First-principles data

- TiN/o-Hf0.5Zr0.5O2/TiN stack in short circuit ((001)-oriented Pca2_1 film, Ti-terminated (111) electrodes), 8 cation planes thick, ordered alloy, rock-salt TiN strained to fit the film, abrupt single-domain model, polarization counted from cubic fluorite, polarized from bottom to top, with one added O atom between cation planes 2 and 3 from the bottom, one per 79 Å², neutral cell: PBEsol with a finer k-mesh on r²SCAN+rVV10 geometries (remark: not checked against measurements; the film became distorted at an interface) energy to add one O relative to O2 at 0 K, uncorrected -2.81 eV